Computed values

compound; space group; system; functional; a-axis length [Å]; lattice parameter b [Å]; lattice constant c [Å]; volumetric mass density [g/cm^3]; average distance from each atom to its closest neighbor [Å]; shortest V nearest-neighbour distance [Å]
Ta₂VNb₃C₆; C2/m, No. 12; +1.5% isotropic strain within the (100) plane; r2SCAN; 13.62; 3.182; 6.357; 9.466; 2.179; 2.182